- larnite (dicalcium silicate), mobile holes (h⁺): r²SCAN with spin–orbit coupling (remark: The holes are so heavy that they may hop rather than move in bands, which the calculation assumes) Seebeck coefficient at 600 K and a carrier concentration of 1e+18 cm⁻³ 818 μV/K, Seebeck coefficient at 600 K and a carrier concentration of 1e+19 cm⁻³ 620 μV/K, Seebeck coefficient at 600 K and a carrier concentration of 1e+20 cm⁻³ 421 μV/K, Seebeck coefficient at 600 K and a carrier concentration of 1e+21 cm⁻³ 220 μV/K
- PdAg2S [Cmcm], electrons: r²SCAN with spin–orbit coupling (remark: The undoped crystal's own electrons and holes change the coefficient by 10 μV/K or more up to 10²¹ per cm³ at 300 K, up to 10²¹ at 600 K and up to 10²¹ at 900 K, and the second set's often at heavier doping and lower temperature too. Those values hang on the overlap, and on giving electrons and holes the same relaxation time. r2SCAN can close a real gap. HSE06 gives these bands no gap) Seebeck coefficient at 600 K and a carrier concentration of 1e+18 cm⁻³ -3 μV/K, Seebeck coefficient at 600 K and a carrier concentration of 1e+19 cm⁻³ -3 μV/K, Seebeck coefficient at 600 K and a carrier concentration of 1e+20 cm⁻³ -3 μV/K, Seebeck coefficient at 600 K and a carrier concentration of 1e+21 cm⁻³ -12 μV/K
- Zn2GeS4 [I-42m, no. 121], conduction electrons: r²SCAN with spin–orbit coupling Seebeck coefficient at 600 K and a carrier concentration of 1e+18 cm⁻³ -615 μV/K, Seebeck coefficient at 600 K and a carrier concentration of 1e+19 cm⁻³ -421 μV/K, Seebeck coefficient at 600 K and a carrier concentration of 1e+20 cm⁻³ -248 μV/K, Seebeck coefficient at 600 K and a carrier concentration of 1e+21 cm⁻³ -114 μV/K
- chalcopyrite copper aluminum disulfide [I-42d, no. 122], conduction electrons: r²SCAN with spin–orbit coupling Seebeck coefficient at 600 K and a carrier concentration of 1e+18 cm⁻³ -555 μV/K, Seebeck coefficient at 600 K and a carrier concentration of 1e+19 cm⁻³ -360 μV/K, Seebeck coefficient at 600 K and a carrier concentration of 1e+20 cm⁻³ -189 μV/K, Seebeck coefficient at 600 K and a carrier concentration of 1e+21 cm⁻³ -70 μV/K
- TlTmSe2 [R-3m], holes: r²SCAN with spin–orbit coupling Seebeck coefficient at 600 K and a carrier concentration of 1e+18 cm⁻³ 432 μV/K, Seebeck coefficient at 600 K and a carrier concentration of 1e+19 cm⁻³ 241 μV/K, Seebeck coefficient at 600 K and a carrier concentration of 1e+20 cm⁻³ 90 μV/K
- beta-Al2TiO5 [Cmcm], holes: r²SCAN with spin–orbit coupling Seebeck coefficient at 600 K and a carrier concentration of 1e+18 cm⁻³ 636 μV/K, Seebeck coefficient at 600 K and a carrier concentration of 1e+19 cm⁻³ 439 μV/K, Seebeck coefficient at 600 K and a carrier concentration of 1e+20 cm⁻³ 251 μV/K, Seebeck coefficient at 600 K and a carrier concentration of 1e+21 cm⁻³ 122 μV/K
- NaI·2H2O [P-1], electrons: r²SCAN with spin–orbit coupling Seebeck coefficient at 600 K and a carrier concentration of 1e+18 cm⁻³ -464 μV/K, Seebeck coefficient at 600 K and a carrier concentration of 1e+19 cm⁻³ -269 μV/K, Seebeck coefficient at 600 K and a carrier concentration of 1e+20 cm⁻³ -104 μV/K
- Sr3In2O6 [I4/mmm, no. 139], conduction electrons: HSE06 with spin–orbit coupling Seebeck coefficient at 600 K and a carrier concentration of 1e+18 cm⁻³ -461 μV/K, Seebeck coefficient at 600 K and a carrier concentration of 1e+19 cm⁻³ -268 μV/K, Seebeck coefficient at 600 K and a carrier concentration of 1e+20 cm⁻³ -107 μV/K
- Ba4BiPO [I4mm, no. 107], mobile holes (h⁺): HSE06 with spin–orbit coupling Seebeck coefficient at 600 K and a carrier concentration of 1e+18 cm⁻³ 469 μV/K, Seebeck coefficient at 600 K and a carrier concentration of 1e+19 cm⁻³ 277 μV/K, Seebeck coefficient at 600 K and a carrier concentration of 1e+20 cm⁻³ 114 μV/K, Seebeck coefficient at 600 K and a carrier concentration of 1e+21 cm⁻³ 33 μV/K
- AgScCr2O8·2H2O [P-1, no. 2], conduction electrons: r²SCAN with spin–orbit coupling Seebeck coefficient at 600 K and a carrier concentration of 1e+18 cm⁻³ -797 μV/K, Seebeck coefficient at 600 K and a carrier concentration of 1e+19 cm⁻³ -599 μV/K, Seebeck coefficient at 600 K and a carrier concentration of 1e+20 cm⁻³ -400 μV/K, Seebeck coefficient at 600 K and a carrier concentration of 1e+21 cm⁻³ -204 μV/K
- SrZr(BO3)2 [R-3, no. 148], conduction electrons: HSE06 with spin–orbit coupling Seebeck coefficient at 600 K and a carrier concentration of 1e+18 cm⁻³ -771 μV/K, Seebeck coefficient at 600 K and a carrier concentration of 1e+19 cm⁻³ -573 μV/K, Seebeck coefficient at 600 K and a carrier concentration of 1e+20 cm⁻³ -375 μV/K, Seebeck coefficient at 600 K and a carrier concentration of 1e+21 cm⁻³ -182 μV/K
- YbZn2As2 [P-3m1, no. 164], mobile holes (h⁺): r²SCAN with spin–orbit coupling (remark: The undoped crystal's own electrons and holes change the coefficient by 10 μV/K or more up to 10²¹ per cm³ at 300 K, up to 10²¹ at 600 K and up to 10²¹ at 900 K, and the second set's often at heavier doping and lower temperature too. Those values, of which some even have their sign reversed, hang on the overlap, and on giving electrons and holes the same relaxation time. r2SCAN can close a real gap. HSE06 gives these bands a gap of 0.55 eV; The holes are so heavy that they may hop rather than move in bands, which the calculation assumes) Seebeck coefficient at 600 K and a carrier concentration of 1e+18 cm⁻³ -73 μV/K, Seebeck coefficient at 600 K and a carrier concentration of 1e+19 cm⁻³ -73 μV/K, Seebeck coefficient at 600 K and a carrier concentration of 1e+20 cm⁻³ -74 μV/K, Seebeck coefficient at 600 K and a carrier concentration of 1e+21 cm⁻³ -81 μV/K
- LaYZn2As2O2 [P4mm, no. 99], mobile holes (h⁺): HSE06 with spin–orbit coupling Seebeck coefficient at 600 K and a carrier concentration of 1e+18 cm⁻³ 613 μV/K, Seebeck coefficient at 600 K and a carrier concentration of 1e+19 cm⁻³ 418 μV/K, Seebeck coefficient at 600 K and a carrier concentration of 1e+20 cm⁻³ 238 μV/K, Seebeck coefficient at 600 K and a carrier concentration of 1e+21 cm⁻³ 88 μV/K
- Sr4Sn4O11 [Pm, no. 6], conduction electrons: HSE06 with spin–orbit coupling Seebeck coefficient at 600 K and a carrier concentration of 1e+18 cm⁻³ -449 μV/K, Seebeck coefficient at 600 K and a carrier concentration of 1e+19 cm⁻³ -260 μV/K, Seebeck coefficient at 600 K and a carrier concentration of 1e+20 cm⁻³ -98 μV/K
- CaAsO3 [P-1, no. 2], conduction electrons: r²SCAN with spin–orbit coupling Seebeck coefficient at 600 K and a carrier concentration of 1e+18 cm⁻³ -734 μV/K, Seebeck coefficient at 600 K and a carrier concentration of 1e+19 cm⁻³ -536 μV/K, Seebeck coefficient at 600 K and a carrier concentration of 1e+20 cm⁻³ -339 μV/K, Seebeck coefficient at 600 K and a carrier concentration of 1e+21 cm⁻³ -155 μV/K
- β-iron tetraphosphide [C2/c, no. 15], mobile holes (h⁺): r²SCAN with spin–orbit coupling (remark: The undoped crystal's own electrons and holes change the coefficient by 10 μV/K or more up to 10¹⁸ per cm³ at 900 K, and the second set's often at heavier doping and lower temperature too. Those values hang on the gap, and on giving electrons and holes the same relaxation time. r2SCAN usually makes a gap too narrow) Seebeck coefficient at 600 K and a carrier concentration of 1e+18 cm⁻³ 688 μV/K, Seebeck coefficient at 600 K and a carrier concentration of 1e+19 cm⁻³ 490 μV/K, Seebeck coefficient at 600 K and a carrier concentration of 1e+20 cm⁻³ 294 μV/K, Seebeck coefficient at 600 K and a carrier concentration of 1e+21 cm⁻³ 112 μV/K